Computed values

We ran hybrid DFT (HSE06) on PtPdAuGa intermetallic [P4mm] and found that its calculated band gap is 0.00 eV.